We ran HSE06+D3(BJ) on a 2D sheet of Zr₂TaSe₆ [R3̄, no. 148] (1 layer) and found that its calculated electronic band gap is 0.00 eV.
We ran r2SCAN on Y₃ScTe₈ [C2, no. 5] and found that its calculated electronic band gap is 0.00 eV.
When the (100) surface plane of Mg₂PtPd₃ [Cmmm, no. 65] (8.0 Å film) is calculated with HSE06, the calculated electronic band gap is 0.00 eV.
We ran HSE03 on the (101̄0) surface plane of IrNi₅ [P6̄2m, no. 189] (7.5 Å film) and found that its calculated electronic band gap is 0.00 eV.
When Ta₂NbAsP₂ [Amm2, no. 38] is calculated with HSE06, the calculated electronic band gap is 0.00 eV.
When TiTa₄Mo [P1̄, no. 2] is calculated with BLYP, the calculated electronic band gap is 0.00 eV.
We ran HSE06 on a thin film exposing the (100) face of ScZr₂Co (about 9 Å thick (on the ordered crystal's own axes), with Ir for the outermost Co) and found that its calculated electronic band gap is 0.00 eV.
We ran PBEsol on the (0001) surface of Ir2In3 [P-3m1] (22.0 Å film) and found that its calculated electronic band gap is 0.00 eV.
When Mg₄Se₃S [R3m, no. 160] is calculated with HSEsol, the calculated electronic band gap is 3.61 eV.
When the (010) surface plane of Ga₃NAsSb [Imm2, no. 44] (3.9 Å film) is calculated with LDA, the calculated electronic band gap is 0.00 eV.
We ran HISS on RbK₂P [Fm3̄m, no. 225] and found that its calculated electronic band gap is 1.92 eV.
Experimentally, InSb (zincblende, F-43m) has a band gap of 0.18 eV (298 K). We ran r2SCAN on InSb [P4/nmm, no. 129] (remark: doubtful: it relaxed to a cell whose proportions differ from the given one's by over 8%) and found that its calculated electronic band gap is 0.00 eV.